Calculated properties

* Ba$_{2}$La$_{8}$Al$_{2}$Sb$_{2}$O$_{3}$ [I4/mmm]: r²SCAN+rVV10 rigidity modulus 32 GPa, modulus of elasticity 81 GPa
* ScHfRe$_{3}$Al [P6$_{3}$mc]: r²SCAN rigidity modulus 88 GPa, modulus of elasticity 232 GPa
* SrPbV$_{2}$O$_{8}$ [C2/c]: r²SCAN+U mass per unit volume 4.52 g/cm3
* InSb$_{3}$O$_{6}$(PO$_{4}$)$_{2}$ [R-3m]: r²SCAN+rVV10 formation enthalpy -1.9 eV atom⁻¹